Compound & Space group & Case & Theory & Remark & Result & observed \\
\hline
CoPt8 & I4/mmm & - & r²SCAN & - & a 8.307 Å; cell parameter along the c axis 3.898 Å; crystal density 20.00 g/cm3; avg. NN distance rNN 2.717 Å; shortest Pt–neighbor distance in the first coordination shell 2.699 Å; maximum distance from Pt to its first-shell neighbors 2.842 Å & - \\
AlGa3N4 & I-42m & uniaxial strain ε = -3% along [001] & PBEsol on HSE06 bands+SOC & doubtful & direction-averaged hole drift mobility at 300 K 80.47 cm²/Vs; hole mobility parallel to the applied stress at 300 K 105.0 cm²/Vs; mean transverse hole mobility μh (⊥ loading axis, T = 300 K) 68.21 cm²/Vs & - \\
BaCaEu4 & P4/mmm & - & PBEsol & - & a 3.884 Å; cell parameter along the c axis 16.44 Å; crystal density 5.258 g/cm3; avg. NN distance rNN 3.764 Å & - \\
HgK2Se4Si & I-42m & uniaxial strain ε = +2.4% along [001] & r²SCAN & - & lowest zone-center optical phonon frequency (negative if imaginary) 33.02 cm-1; mean electronic dielectric constant ε∞ 5.211; directionally averaged long-wavelength refractive index 2.283; ne − no 0.480 & - \\
AsCl2IZn3 & Pm & - & r²SCAN & - & enthalpy of formation -0.85 eV per atom & - \\
cobalt digermanide & Fm-3m & - & LDA & - & atomic volume 14.3 Å³ per atom & - \\
Ge3Y4Zn & P4/mmm & - & rSCAN & doubtful: it includes the strain energy of another functional's geometry & enthalpy of formation -0.64 eV per atom & - \\
Y3RhAl3Ge2 & P-62m & - & GAM & - & electronic density of states near the Fermi level (within about 0.2 eV) 0.372 states/eV per atom & - \\
IrPtW2 & Pmm2 & - & PBEsol & - & Poisson's ratio (Voigt–Reuss–Hill average) 0.261; polycrystalline longitudinal elastic wave velocity vl 5.375 km s⁻¹; transverse sound velocity vt of the polycrystalline aggregate 3.055 km s⁻¹; θD from the mean sound velocity 411.4 K & - \\
O8ScSi2Ta & I-4 & - & PET-OMAD-S (machine-learned potential) & - & compression modulus 237 GPa & - \\
wolframite-type indium tantalate & - & +6.75% [100]/[010] shear strain & r²SCAN & - & static dielectric constant 17.0 & - \\
GeSiCSn & P-4m2 & - & HSE06 & - & enthalpy of formation 0.55 eV per atom & - \\
AgSbO3 & C2/m & - & BEEF-vdW & - & enthalpy of formation -1.08 eV per atom & - \\
BeCd2MgSe2Te2 & Cmm2 & - & PBEsol & doubtful & static dielectric constant 10.2 & - \\
GaAl3As3Sb & Cm & - & rSCAN & - & computed band gap 1.22 eV & - \\
AlIrTiZn & F-43m & - & r²SCAN & - & a 6.118 Å; crystal density 9.644 g/cm3; avg. NN distance rNN 2.649 Å & - \\
strontium fluoride & Pnnm & - & PBEsol & without LO-TO splitting & maximum zone-center phonon frequency (no LO-TO splitting) 394 cm-1 & SrF2 (fluorite, Fm-3m): highest zone-centre phonon = 383 cm⁻¹ (300 K) \\
Rb2CaCl2I2 & I4/mmm & +2% biaxial strain in the (001) plane, other dimensions held & r²SCAN & - & lowest zone-center optical phonon frequency (negative if imaginary) 32.14 cm-1; mean electronic dielectric constant ε∞ 2.724; directionally averaged long-wavelength refractive index 1.650; ne − no 0.037 & - \\
kotulskite (PdTe) & P63/mmc & +2.4% uniaxial strain along [1-100], other dimensions held & PBEsol & - & lowest zone-center optical phonon frequency (negative if imaginary) 61.39 cm-1 & - \\
L12 NbRu3 & - & (111) biaxial strain, ε = -1.6% & PET-OMat-S (machine-learned potential) & - & atomic volume 14.5 Å³ per atom & - \\
I4InNaRb2 & P2/m & (100) biaxial strain, ε = -0.75% & LDA & - & computed minimum direct energy gap 2.717 eV & - \\
Ca4GeP & P4/mmm & - & MACE-MPA-0 (machine-learned potential) & - & atomic volume 28.6 Å³ per atom & - \\
C4Hf2MoV & Pmmm & - & MACE-MPA-0 (machine-learned potential) & - & atomic volume 11.2 Å³ per atom & - \\
potassium hexafluorotantalate & R-3m & in the TlTaF6 lattice & r²SCAN & - & computed minimum direct energy gap 6.977 eV & - \\
1T-nickel ditelluride & P-3m1 & - & LDA & - & electronic density of states near the Fermi level (within about 0.2 eV) 0.515 states/eV per atom; mean Fermi speed 6.269 10⁵ m/s & - \\
zinc orthostannate & I-42d & - & HSE06 & - & computed minimum direct energy gap 2.705 eV & - \\
Hf5ZrGa3O3 & Cm & - & PBEsol & - & electronic density of states near the Fermi level (within about 0.4 eV) 0.617 states/eV per atom; maximum zone-centre phonon frequency ω_max of the modelled cell 460.1 cm-1; ΔE_mix vs. R3m Hf2GaO and R3m Zr2GaO -2.095 meV/atom & - \\
hexagonal Pd2Ge & P-62m & +5.4% shear strain between [0001] and [11-20] & SevenNet-l3i5 (machine-learned potential) & - & lowest zone-center optical phonon frequency (negative if imaginary) 37.57 cm-1 & - \\
HgIn4As4S & R3m & - & TASK & - & hole conductivity effective mass (directional harmonic mean) 0.096 m_e & - \\
MgRh5 & R32 & - & PBEsol & without LO-TO splitting & maximum zone-center phonon frequency (no LO-TO splitting) 335 cm-1 & - \\
MgNOY & P4/mmm & - & MACE-MPA-0 (machine-learned potential) & - & atomic volume 12.7 Å³ per atom & - \\
Au3Pd2 & I4/mmm & - & PET-OMAD-S (machine-learned potential) & - & enthalpy of formation -0.08 eV per atom & - \\